When a 2D sheet of S1 Se1 Sn1 is calculated with DFT (PBE), the lowest zone-center optical phonon frequency (negative if imaginary) is -93.96 cm-1.
We ran DFT (PBEsol) on alpha-trisilicon tetranitride (-2.4% biaxial strain parallel to (0001)) and found that its lowest zone-center optical phonon frequency (negative if imaginary) is 186.4 cm-1 and its mean high-frequency relative permittivity is 4.310. In the lab, unstrained Si3N4 (amorphous) shows an electronic permittivity of 4.2.
When cubic Na1 O8 Pd6 Sc1 (Pm$\bar{3}$) is calculated with SevenNet-l3i5 (machine-learned potential), the lowest zone-center optical phonon frequency (negative if imaginary) is 88.36 cm-1.
We ran PET-OMAD-S+D3(BJ) (machine-learned potential) on trigonal Al4 As1 B2 P1 Sb4 (P3m1) and found that its lowest zone-center optical phonon frequency (negative if imaginary) is 27.66 cm-1.
We ran DFT-LDA on rhombohedral dibismuth triselenide (R$\bar{3}$m) (+2% biaxial strain parallel to (0001)) and found that its lowest zone-center optical phonon frequency (negative if imaginary) is 45.33 cm-1.
When trigonal ordered MgSe$_{0.75}$Te$_{0.25}$ (P3m1) is calculated with DFT (PBEsol), the lowest zone-center optical phonon frequency (negative if imaginary) is 32.72 cm-1.
When a 2D sheet of Pt1 S2 Se2 Zr1 (+1.5% in-plane biaxial strain) is calculated with GFN1-xTB (tight binding) (remark: doubtful: this method may have relaxed the cell to another structure than the given one), the lowest zone-center optical phonon frequency (negative if imaginary) is 52.76 cm-1.
When Co4MgGe (P-6m2) is calculated with SevenNet-l3i5 (machine-learned potential), the lowest zone-center optical phonon frequency (negative if imaginary) is -96.01 cm-1.
When orthorhombic ordered Sn$_{0.75}$Si$_{0.25}$O$_2$ (Immm) is calculated with DFT (PBEsol), the lowest zone-center optical phonon frequency (negative if imaginary) is 98.81 cm-1 and the mean high-frequency relative permittivity is 4.364.
We ran DFT (PBEsol) on trigonal ordered InP$_{0.5}$As$_{0.5}$ (P3m1) (under uniaxial strain of -1.5% in the [0001] direction, other dimensions fixed) and found that its lowest zone-center optical phonon frequency (negative if imaginary) is 41.66 cm-1.
When hexagonal ordered W$_{0.5}$Mo$_{0.5}$Se$_2$ (P$\bar{6}$m2) (+2% biaxial strain parallel to (0001)) is calculated with PBE+D3(BJ), the lowest zone-center optical phonon frequency (negative if imaginary) is 27.11 cm-1.
When Si (Ia-3) (+1% biaxial strain in the (001) plane) is calculated with DFT-LDA, the lowest zone-center optical phonon frequency (negative if imaginary) is 144.9 cm-1.
When tetragonal CuAlCl$_4$ (cuprous tetrachloroaluminate) (P$\bar{4}$2c) (uniaxially strained by +0.5% along [001]) is calculated with DFT (PBEsol), the lowest zone-center optical phonon frequency (negative if imaginary) is 51.85 cm-1, the mean high-frequency relative permittivity is 3.172, the long-wavelength index of refraction (isotropic average) is 1.781 and the optical anisotropy Δn (n$_e$ − n$_o$) is 0.048.
We ran DFT (PBE) on cubic H3 Li1 Pb1 (Pm$\bar{3}$m) and found that its lowest zone-center optical phonon frequency (negative if imaginary) is -367.6 cm-1.
We ran WC on tetragonal Ag1 Li1 Sb2 Sn1 (P$\bar{4}$m2) and found that its lowest zone-center optical phonon frequency (negative if imaginary) is 29.74 cm-1.
When hexagonal Al1 B1 N1 P1 (P$\bar{6}$m2) (-0.75% biaxial strain parallel to (0001)) is calculated with PBE+D3(BJ), the lowest zone-center optical phonon frequency (negative if imaginary) is 52.51 cm-1.
We ran DFT (PBEsol) on WC-type vanadium(III) nitride (P$\bar{6}$m2) (uniaxially strained by +1% along [1$\bar{1}$00]) and found that its lowest zone-center optical phonon frequency (negative if imaginary) is 572.6 cm-1.
We ran DFT (PBE) on tetragonal Ba3 P2 S1 Zn1 (P4/mmm) (P = 1 GPa) and found that its lowest zone-center optical phonon frequency (negative if imaginary) is 30.22 cm-1.
We ran DFT (PBEsol) on tetragonal Ta1 Ti1 W2 (P4/mmm) and found that its lowest zone-center optical phonon frequency (negative if imaginary) is 115.8 cm-1.
When orthorhombic N8 Si3 Zr3 (Imm2) is calculated with PET-OMat-S+D3(BJ) (machine-learned potential), the lowest zone-center optical phonon frequency (negative if imaginary) is 86.07 cm-1.
We ran GFN1-xTB (tight binding) on B20 cobalt monosilicide (P2$_1$3) (under biaxial strain of -3% in the (001) plane, other dimensions fixed) and found that its lowest zone-center optical phonon frequency (negative if imaginary) is 178.7 cm-1.
When Ga2CO (R-3m) is calculated with DFT (PBEsol), the lowest zone-center optical phonon frequency (negative if imaginary) is -187.5 cm-1.
When wurtzite CdSe (P63mc) (+1.5% uniaxial strain along [11-20]) is calculated with MACE-MPA-0+D3(BJ) (machine-learned potential), the lowest zone-center optical phonon frequency (negative if imaginary) is 29.72 cm-1.
When RbAg2I3 (Cmcm) is calculated with SevenNet-0 (machine-learned potential), the lowest zone-center optical phonon frequency (negative if imaginary) is 18.21 cm-1.
We ran PBE+D3(BJ) on hexagonal ZnSiN$_2$ (zinc silicon nitride) (P$\bar{6}$m2) and found that its lowest zone-center optical phonon frequency (negative if imaginary) is -223.8 cm-1.
We ran rVV10 on hexagonal graphite (carbon) (remark: doubtful) and found that its lowest zone-center optical phonon frequency (negative if imaginary) is -49.55 cm-1.
We ran DFT (PBE) on tetragonal H4 Li2 Pd1 (I4/mmm) (+3% biaxial strain parallel to (001)) and found that its lowest zone-center optical phonon frequency (negative if imaginary) is 132.8 cm-1 and its mean high-frequency relative permittivity is 4.592.
When trigonal ordered Cd$_{0.25}$Mg$_{0.75}$O (P3m1) is calculated with MACE-MPA-0 (machine-learned potential), the lowest zone-center optical phonon frequency (negative if imaginary) is 60.77 cm-1.
When CdTe (cadmium(II) telluride) (under uniaxial strain of +3.6% in the [001] direction, other dimensions fixed) is calculated with DFT (PBEsol), the lowest zone-center optical phonon frequency (negative if imaginary) is 132.6 cm-1.
When trigonal ordered AlAs$_{0.5}$Sb$_{0.5}$ (P3m1) (uniaxially strained by -1% along [1$\bar{1}$00]) is calculated with DFT-LDA, the lowest zone-center optical phonon frequency (negative if imaginary) is 39.78 cm-1.
We ran MACE-MPA-0 (machine-learned potential) on rhombohedral Al2 As5 Sc2 Y1 (R3m) and found that its lowest zone-center optical phonon frequency (negative if imaginary) is 45.03 cm-1.
We ran SevenNet-l3i5 (machine-learned potential) on tetragonal silicon(IV) sulfide (I$\bar{4}$2d) (under uniaxial strain of -4.5% in the [100] direction, other dimensions fixed) and found that its lowest zone-center optical phonon frequency (negative if imaginary) is 104.0 cm-1.